[DFT (PBEsol)] SrZrC₄ (C2/m): average Sr-site bond length (10 nearest neighbors) = 2.789 Å
[PET-OMAD-S (machine-learned potential)] SnPbS₂ (P4/nmm), constrained to the SnPbSe₂ lattice: softest optical mode frequency at q = 0 (negative if unstable) = -95.74 cm⁻¹